Computed values

According to HSE06, a (001) film of RuNiSi (about 10 Å thick (on the ordered crystal's own axes), with Co for the outermost Ni) has a DOS within ~0.2 eV of E_F of 0.348 states/eV per atom, an electron spin polarization in an energy window around E_F of -6.51 % and a highest spin magnetic moment among all atomic sites of 2.002 Bohr magnetons.